Computed values

wurtzite zinc sulphide in P6₃mc | r2SCAN, of the electrons alone | refraction index: 2.319 | birefringence: 0.023 [observed: ZnS (phase not stated): refractive index 2.36 (at 600 nm); ZnS (wurtzite, P63mc): size of the birefringence 0.02]
Na4LiMg2AlF12 in R3 | r2SCAN, of the electrons alone, at long wavelengths | refraction index: 1.375 | birefringence: 0.001
Sr2HgO2Cl2 in C2/m | r2SCAN, of the electrons alone, at long wavelengths | refraction index: 1.824 | birefringence: 0.072
orthorhombic bismuth metasilicate in Cmc2₁ | r2SCAN, of the electrons alone, at long wavelengths | refraction index: 2.133 | birefringence: 0.141
Na₃ScGe₂O₇ in Pnma | r2SCAN, of the electrons alone, at long wavelengths | refraction index: 1.723 | birefringence: 0.021
Cs₈Ta₇SbF₄₈ in R3 | r2SCAN, of the electrons alone, at long wavelengths | refraction index: 1.430 | birefringence: 0.003
Ruddlesden-Popper barium orthoplumbate | r2SCAN, of the electrons alone, at long wavelengths | refraction index: 2.152 | birefringence: 0.025
Ca4Ga3Al3O12Te in P-43n | r2SCAN, of the electrons alone, at long wavelengths | refraction index: 1.724 | birefringence: 0.000
K2CuAs in Cmcm | r2SCAN, of the electrons alone | refraction index: 2.434
MgAl2O4 spinel in Fd-3m | HSE06, of the electrons alone, at long wavelengths | refraction index: 1.693 | birefringence: 0.000 [observed: refractive index 1.72 (spinel, visible light)]
TaReO₆ in R3 | PBEsol, of the electrons alone | refraction index: 2.634 | birefringence: 0.123
potassium nitrate in R3m | r2SCAN, of the electrons alone, at long wavelengths | refraction index: 1.464 | birefringence: 0.197 [observed: KNO3 (Pnma): refractive index 1.335 (at 589 nm, lower of two listed indices); KNO3 (niter, Pnma): size of the birefringence 0.172 (single crystal, at 589 nm)]
TaO2I in Cmcm | r2SCAN, of the electrons alone, at long wavelengths | refraction index: 2.483 | birefringence: 0.203
phenakite-type beryllium phosphorus nitride | r2SCAN, of the electrons alone, at long wavelengths | refraction index: 2.052 | birefringence: 0.022
Sc₂WO₆ in P2₁2₁2 | r2SCAN, of the electrons alone, at long wavelengths | refraction index: 2.202 | birefringence: 0.087
bismuth oxyiodate in Pca2₁ | r2SCAN, of the electrons alone, at long wavelengths | refraction index: 2.311 | birefringence: 0.124
cubic perovskite sodium tantalate | r2SCAN, of the electrons alone | refraction index: 2.155 | birefringence: 0.000
K2Na(BF4)3 in P212121 | r2SCAN, of the electrons alone, at long wavelengths | refraction index: 1.295 | birefringence: 0.001
KBi(SO₄)₂ in P-3 | r2SCAN, of the electrons alone, at long wavelengths | refraction index: 1.677 | birefringence: 0.030
Rb2ZnTe3 in C2/m | r2SCAN, of the electrons alone | refraction index: 2.281 | birefringence: 0.456
RbLuF4 in P4/mbm | r2SCAN, of the electrons alone, at long wavelengths | refraction index: 1.427 | birefringence: 0.003
SrCaSi in Pnma | r2SCAN, of the electrons alone, at long wavelengths | refraction index: 3.490 | birefringence: 0.045
Be₂ThB₂O₇ in Pmn2₁ | PBEsol, of the electrons alone, at long wavelengths | refraction index: 2.033 | birefringence: 0.055
Rb₂CuRhBr₆ in R-3 | r2SCAN, of the electrons alone | refraction index: 3.057 | birefringence: 0.004